| Formula | Theory | Result |
|---|---|---|
| cyclo[C(CHCH3)CHCHCHCH] adsorbed on Al/Ir-terminated IrAl(110) | rev-vdW-DF2 | adsorption zero-point energy difference, adsorbed minus free state 0.03 eV; total net Bader charge summed over the adsorbate atoms -0.47 e; Δφ on adsorption at 1.02 nm² per adsorbate -1.06 eV; maximum harmonic vibrational wavenumber of the adsorbate 3088 cm^-1 |
| Al(CH3)2Cp adsorbed on Al/Ni-terminated NiAl(110) | rev-vdW-DF2 | adsorption zero-point energy difference, adsorbed minus free state -0.04 eV; total net Bader charge summed over the adsorbate atoms -0.72 e; Δφ on adsorption at 0.94 nm² per adsorbate -0.60 eV; maximum harmonic vibrational wavenumber of the adsorbate 3082 cm^-1 |
| N₂ adsorbed on the N/Ti-terminated TiN(100) surface | rev-vdW-DF2 | adsorption zero-point energy difference, adsorbed minus free state 0.04 eV; total net Bader charge summed over the adsorbate atoms -0.22 e; Δφ on adsorption at 1.07 nm² per adsorbate 0.23 eV; maximum harmonic vibrational wavenumber of the adsorbate 2142 cm^-1 |
| AlHF₂ adsorbed on the Al/Co-terminated CoAl(110) surface | rev-vdW-DF2 | adsorption zero-point energy difference, adsorbed minus free state 0.02 eV; total net Bader charge summed over the adsorbate atoms -0.04 e; Δφ on adsorption at 0.91 nm² per adsorbate 0.64 eV; maximum harmonic vibrational wavenumber of the adsorbate 1772 cm^-1 |